crystal  space group  case  method  result
ordered AlP₀.₇₅Sb₀.₂₅  R3m  -1.2% uniaxial strain along [0001]  SOGGA  N(E) within ~0.2 eV of EF 0.066 states/eV per atom; energy difference ΔE with respect to the unstrained lattice 1.271 meV per atom; tension-positive uniaxial stress -1.498 GPa
MgTl2S4  R-3m  -  SOGGA11-X  calculated lowest direct band-gap energy E_dir 3.150 eV